First-principles data

| Formula | Space group | System | Functional | Remark | Surface energy per unit area [J m⁻²] |
|---|---|---|---|---|---|
| monoclinic ZnBi₂F₈ | #12 | (010)-oriented surface, 11.0 Å thick film | r2SCAN+D3(BJ) | - | 0.53 |
| monoclinic Ti₃InN | #12 | (100)-oriented surface, 4.4 Å thick film | r2SCAN+SOC | - | 1.62 |
| orthorhombic CaPdNiAl₅ | #44 | (100)-oriented surface, 9.8 Å thick film | r²SCAN | - | 1.42 |
| CaZnOS | P63mc | (11-20) surface, 5.6 Å film | HSEsol | doubtful: it includes the strain energy of another functional's geometry | 0.85 |
| Zr4Ag | I4/m | (101) surface, 10.7 Å film | EAM (force field) | - | 1.67 |
| orthorhombic MgSn₂Sb₂ | #36 | (010)-oriented surface, 8.6 Å thick film | r²SCAN | - | 0.23 |
| tetragonal TaAu₅ | #123 | (110)-oriented surface, 6.2 Å thick film | GGA-PBEsol | - | 1.51 |
| orthorhombic HfRuSi | #62 | (010)-oriented surface, 8.1 Å thick film | GGA-PBEsol | - | 2.75 |